O$_6$PdSrTe in P312 by Boltzmann equation in r2SCAN+rVV10 → fractional contribution of intermode tunnelling to κ$_{ph}$ at room temperature from the phonon Boltzmann equation in r2SCAN 1.00 %, lattice thermal conductivity anisotropy ratio κ$_{max}$/κ$_{min}$ at room temperature (BTE, r2SCAN) 2.44, lattice thermal conductivity along the least conductive direction at room temperature (BTE, r2SCAN) 5.05 W/m·K, mean relative phonon linewidth at room temperature (BTE, r2SCAN) 0.80 %, isotropically averaged lattice contribution to the thermal conductivity at room temperature (vdW-corrected r2SCAN) 9.91 W/m·K
Cd$_6$O$_8$Pt in Fm$\bar{3}$m by Boltzmann equation in r2SCAN → fractional contribution of intermode tunnelling to κ$_{ph}$ at room temperature from the phonon Boltzmann equation in r2SCAN 7.03 %, lattice thermal conductivity anisotropy ratio κ$_{max}$/κ$_{min}$ at room temperature (BTE, r2SCAN) 1.00, r2SCAN phonon thermal conductivity κ$_{ph}$ in the direction of poorest heat conduction at room temperature 5.25 W/m·K, mean relative phonon linewidth at room temperature (BTE, r2SCAN) 3.88 %, orientation-averaged phonon thermal conductivity at room temperature from r²SCAN Boltzmann transport calculations 5.25 W/m·K
wurtzite-derived magnesium germanium nitride by Boltzmann equation in r2SCAN → fractional contribution of intermode tunnelling to κ$_{ph}$ at room temperature from the phonon Boltzmann equation in r2SCAN 0.00 %, lattice thermal conductivity anisotropy ratio κ$_{max}$/κ$_{min}$ at room temperature (BTE, r2SCAN) 1.08, lattice thermal conductivity along the least conductive direction at room temperature (BTE, r2SCAN) 62.58 W/m·K, mean relative phonon linewidth at room temperature (BTE, r2SCAN) 0.40 %, r²SCAN-calculated mean κ$_{ph}$ at room temperature 65.4 W/m·K
BaO$_6$RuTe in P312 by Boltzmann equation in r2SCAN → fractional contribution of intermode tunnelling to κ$_{ph}$ at room temperature from the phonon Boltzmann equation in r2SCAN 3.92 %, mean relative phonon linewidth at room temperature (r2SCAN) 1.6 %
tetragonal double perovskite barium yttrium tantalate by Boltzmann equation in r2SCAN → fractional contribution of intermode tunnelling to κ$_{ph}$ at room temperature from the phonon Boltzmann equation in r2SCAN 20.39 %, lattice thermal conductivity anisotropy ratio κ$_{max}$/κ$_{min}$ at room temperature (BTE, r2SCAN) 1.05, lattice thermal conductivity along the least conductive direction at room temperature (BTE, r2SCAN) 2.10 W/m·K, mean relative phonon linewidth at room temperature (BTE, r2SCAN) 4.36 %, r²SCAN-calculated mean κ$_{ph}$ at room temperature 2.13 W/m·K
CdMgSSe in P3m1 by Boltzmann equation in r2SCAN+rVV10 → fractional contribution of intermode tunnelling to κ$_{ph}$ at room temperature from the phonon Boltzmann equation in r2SCAN 0.71 %, lattice thermal conductivity anisotropy ratio κ$_{max}$/κ$_{min}$ at room temperature (BTE, r2SCAN) 1.45, lattice thermal conductivity along the least conductive direction at room temperature (BTE, r2SCAN) 6.96 W/m·K, mean relative phonon linewidth at room temperature (BTE, r2SCAN) 1.49 %, orientation-averaged phonon thermal conductivity at room temperature from r²SCAN Boltzmann transport calculations 9.04 W/m·K
Mn4RhS8 in C2/m by Boltzmann equation in r2SCAN → fractional contribution of intermode tunnelling to κ$_{ph}$ at room temperature from the phonon Boltzmann equation in r2SCAN 3.84 %, mean relative phonon linewidth at room temperature (BTE, r2SCAN) 1.24 %
CdGeIn$_2$N$_4$ in I$\bar{4}$2m by Boltzmann equation in r2SCAN → fractional contribution of intermode tunnelling to κ$_{ph}$ at room temperature from the phonon Boltzmann equation in r2SCAN 0.33 %, lattice thermal conductivity anisotropy ratio κ$_{max}$/κ$_{min}$ at room temperature (BTE, r2SCAN) 1.12, r2SCAN phonon thermal conductivity κ$_{ph}$ in the direction of poorest heat conduction at room temperature 33.2 W/m·K, mean relative phonon linewidth at room temperature (BTE, r2SCAN) 0.54 %, orientation-averaged phonon thermal conductivity at room temperature from r²SCAN Boltzmann transport calculations 35.94 W/m·K
GaSiTe3 in P-31m by Boltzmann equation in r2SCAN+rVV10 → fractional contribution of intermode tunnelling to κ$_{ph}$ at room temperature from the phonon Boltzmann equation in r2SCAN 11.31 %, lattice thermal conductivity anisotropy ratio κ$_{max}$/κ$_{min}$ at room temperature (BTE, r2SCAN) 2.05, lowest directional κ$_L$ at room temperature (r2SCAN+vdW) 0.74 W/m·K, average frequency-normalised phonon broadening at room temperature from r2SCAN including dispersion interactions 4.9 %, orientation-averaged phonon thermal conductivity at room temperature from r²SCAN Boltzmann transport calculations 1.25 W/m·K
S$_4$Te$_2$Zr$_3$ in P3m1 by Boltzmann equation in r2SCAN+rVV10 → fractional contribution of intermode tunnelling to κ$_{ph}$ at room temperature from the phonon Boltzmann equation in r2SCAN 1.17 %, average frequency-normalised phonon broadening at room temperature from r2SCAN including dispersion interactions 2.1 %
O$_3$RaZn$_2$ in Immm by Boltzmann equation in r2SCAN → fractional contribution of intermode tunnelling to κ$_{ph}$ at room temperature from the phonon Boltzmann equation in r2SCAN 13.30 %, lattice thermal conductivity anisotropy ratio κ$_{max}$/κ$_{min}$ at room temperature (BTE, r2SCAN) 1.22, lattice thermal conductivity along the least conductive direction at room temperature (BTE, r2SCAN) 2.89 W/m·K, mean relative phonon linewidth at room temperature (BTE, r2SCAN) 6.33 %, r²SCAN-calculated mean κ$_{ph}$ at room temperature 3.15 W/m·K
SrZrO3 in Pnma by Boltzmann equation in r2SCAN → fractional contribution of intermode tunnelling to κ$_{ph}$ at room temperature from the phonon Boltzmann equation in r2SCAN 16.00 %, lattice thermal conductivity anisotropy ratio κ$_{max}$/κ$_{min}$ at room temperature (BTE, r2SCAN) 1.06, lattice thermal conductivity along the least conductive direction at room temperature (BTE, r2SCAN) 3.67 W/m·K, mean relative phonon linewidth at room temperature (BTE, r2SCAN) 3.20 %, orientation-averaged phonon thermal conductivity at room temperature from r²SCAN Boltzmann transport calculations 3.76 W/m·K; vs expt.: thermal conductivity = 0.0226 W/(cm K), or 2.26 W/(m K) (ceramic, 298.2 K, 88% dense)
La$_2$MgO$_{12}$Sr$_2$Zr$_3$ in P1 by Boltzmann equation in r2SCAN → fractional contribution of intermode tunnelling to κ$_{ph}$ at room temperature from the phonon Boltzmann equation in r2SCAN 18.86 %, lattice thermal conductivity anisotropy ratio κ$_{max}$/κ$_{min}$ at room temperature (BTE, r2SCAN) 1.19, lattice thermal conductivity along the least conductive direction at room temperature (BTE, r2SCAN) 2.73 W/m·K, mean relative phonon linewidth at room temperature (BTE, r2SCAN) 3.06 %, r²SCAN-calculated mean κ$_{ph}$ at room temperature 3.04 W/m·K
CsNa2P in Pmmn by Boltzmann equation in r2SCAN → fractional contribution of intermode tunnelling to κ$_{ph}$ at room temperature from the phonon Boltzmann equation in r2SCAN 12.50 %, lattice thermal conductivity anisotropy ratio κ$_{max}$/κ$_{min}$ at room temperature (BTE, r2SCAN) 2.26, lattice thermal conductivity along the least conductive direction at room temperature (BTE, r2SCAN) 0.70 W/m·K, mean relative phonon linewidth at room temperature (BTE, r2SCAN) 4.92 %, r²SCAN-calculated mean κ$_{ph}$ at room temperature 1.12 W/m·K
wurtz-stannite Cu$_2$MgSe$_4$Si by Boltzmann equation in r2SCAN → fractional contribution of intermode tunnelling to κ$_{ph}$ at room temperature from the phonon Boltzmann equation in r2SCAN 3.62 %, lattice thermal conductivity anisotropy ratio κ$_{max}$/κ$_{min}$ at room temperature (BTE, r2SCAN) 1.21, lattice thermal conductivity along the least conductive direction at room temperature (BTE, r2SCAN) 3.07 W/m·K, mean relative phonon linewidth at room temperature (BTE, r2SCAN) 2.34 %, orientation-averaged phonon thermal conductivity at room temperature from r²SCAN Boltzmann transport calculations 3.50 W/m·K
Ca4Ti3SnSi4O20 in P-1 by Boltzmann equation in r2SCAN → fractional contribution of intermode tunnelling to κ$_{ph}$ at room temperature from the phonon Boltzmann equation in r2SCAN 35.98 %, lattice thermal conductivity anisotropy ratio κ$_{max}$/κ$_{min}$ at room temperature (BTE, r2SCAN) 1.37, lattice thermal conductivity along the least conductive direction at room temperature (BTE, r2SCAN) 1.94 W/m·K, mean relative phonon linewidth at room temperature (BTE, r2SCAN) 4.16 %, r²SCAN-calculated mean κ$_{ph}$ at room temperature 2.35 W/m·K
In2AsP in P-4m2 by Boltzmann equation in r2SCAN+rVV10 → fractional contribution of intermode tunnelling to κ$_{ph}$ at room temperature from the phonon Boltzmann equation in r2SCAN 0.00 %, lattice thermal conductivity anisotropy ratio κ$_{max}$/κ$_{min}$ at room temperature (BTE, r2SCAN) 1.07, lattice thermal conductivity along the least conductive direction at room temperature (BTE, r2SCAN) 36.00 W/m·K, mean relative phonon linewidth at room temperature (BTE, r2SCAN) 0.80 %, isotropically averaged lattice contribution to the thermal conductivity at room temperature (vdW-corrected r2SCAN) 37.78 W/m·K
ilmenite potassium metaantimonate by Boltzmann equation in r2SCAN+rVV10 → fractional contribution of intermode tunnelling to κ$_{ph}$ at room temperature from the phonon Boltzmann equation in r2SCAN 3.01 %, lattice thermal conductivity anisotropy ratio κ$_{max}$/κ$_{min}$ at room temperature (BTE, r2SCAN) 2.76, lattice thermal conductivity along the least conductive direction at room temperature (BTE, r2SCAN) 3.11 W/m·K, mean relative phonon linewidth at room temperature (BTE, r2SCAN) 1.55 %, orientation-averaged phonon thermal conductivity at room temperature from r²SCAN Boltzmann transport calculations 6.75 W/m·K, r²SCAN+rVV10 κ$_l$,avg at room temperature and grain size d = 20 nm 2.72 W/m·K
CsCuLa$_2$Se$_4$ in Cmcm by Boltzmann equation in r2SCAN → fractional contribution of intermode tunnelling to κ$_{ph}$ at room temperature from the phonon Boltzmann equation in r2SCAN 8.64 %, lattice thermal conductivity anisotropy ratio κ$_{max}$/κ$_{min}$ at room temperature (BTE, r2SCAN) 1.65, lattice thermal conductivity along the least conductive direction at room temperature (BTE, r2SCAN) 1.30 W/m·K, mean relative phonon linewidth at room temperature (BTE, r2SCAN) 2.99 %, orientation-averaged phonon thermal conductivity at room temperature from r²SCAN Boltzmann transport calculations 1.64 W/m·K
NaTa3O8 in Ibam by Boltzmann equation in r2SCAN → fractional contribution of intermode tunnelling to κ$_{ph}$ at room temperature from the phonon Boltzmann equation in r2SCAN 23.49 %, lattice thermal conductivity anisotropy ratio κ$_{max}$/κ$_{min}$ at room temperature (BTE, r2SCAN) 1.66, lattice thermal conductivity along the least conductive direction at room temperature (BTE, r2SCAN) 2.44 W/m·K, mean relative phonon linewidth at room temperature (BTE, r2SCAN) 3.63 %, r²SCAN-calculated mean κ$_{ph}$ at room temperature 3.16 W/m·K
Cd$_5$Ga$_2$Se$_8$ in I$\bar{4}$m2 by Boltzmann equation in r2SCAN+rVV10 → fractional contribution of intermode tunnelling to κ$_{ph}$ at room temperature from the phonon Boltzmann equation in r2SCAN 3.59 %, lattice thermal conductivity anisotropy ratio κ$_{max}$/κ$_{min}$ at room temperature (BTE, r2SCAN) 1.20, lattice thermal conductivity along the least conductive direction at room temperature (BTE, r2SCAN) 3.09 W/m·K, mean relative phonon linewidth at room temperature (BTE, r2SCAN) 1.65 %, orientation-averaged phonon thermal conductivity at room temperature from r²SCAN Boltzmann transport calculations 3.30 W/m·K
neodymium oxysulfide in P$\bar{3}$m1 by Boltzmann equation in r2SCAN → fractional contribution of intermode tunnelling to κ$_{ph}$ at room temperature from the phonon Boltzmann equation in r2SCAN 0.63 %, lattice thermal conductivity anisotropy ratio κ$_{max}$/κ$_{min}$ at room temperature (BTE, r2SCAN) 1.43, lattice thermal conductivity along the least conductive direction at room temperature (BTE, r2SCAN) 10.92 W/m·K, mean relative phonon linewidth at room temperature (BTE, r2SCAN) 1.22 %, r²SCAN-calculated mean κ$_{ph}$ at room temperature 14.05 W/m·K
Mg2InPN4 in Pmn21 by Boltzmann equation in r2SCAN → fractional contribution of intermode tunnelling to κ$_{ph}$ at room temperature from the phonon Boltzmann equation in r2SCAN 0.58 %, lattice thermal conductivity anisotropy ratio κ$_{max}$/κ$_{min}$ at room temperature (BTE, r2SCAN) 1.34, lattice thermal conductivity along the least conductive direction at room temperature (BTE, r2SCAN) 25.15 W/m·K, mean relative phonon linewidth at room temperature (BTE, r2SCAN) 0.58 %, r²SCAN-calculated mean κ$_{ph}$ at room temperature 30.7 W/m·K
As$_4$Ru in C2/m by Boltzmann equation in r2SCAN → fractional contribution of intermode tunnelling to κ$_{ph}$ at room temperature from the phonon Boltzmann equation in r2SCAN 0.18 %, mean relative phonon linewidth at room temperature (BTE, r2SCAN) 0.28 %